Calculated properties

| Formula | Symmetry | Method | Energy above the hull (EAH) [meV/atom] | Cohesive energy [eV/atom] | Density [g cm⁻³] |
|---|---|---|---|---|---|
| C6H6Br2Cl2CuN4 | P2_1/c, #14 | r2SCAN+rVV10 | 289 | 4.34 | 2.60 |